Calculated properties

Task: estimate the r2SCAN molecular dynamics result for the recoil ejection of Cl from the surface of Cl-modified Mo(100) (10.1 Cl nm⁻² added to the bare surface) (0.79 nm² slab at 0 K, outermost Cl with 2 bonds to substrate Mo, launched at 3.985 eV along the outward normal, single run).
Answer: force on chlorine directed back towards the surface at 13.12 fs 2.01 eV/Å, force on chlorine directed back towards the surface at 24.69 fs 1.68 eV/Å, force on chlorine directed back towards the surface at 41.26 fs 1.20 eV/Å, force on chlorine directed back towards the surface at 57.94 fs 0.81 eV/Å and force on chlorine directed back towards the surface at 81.78 fs 0.35 eV/Å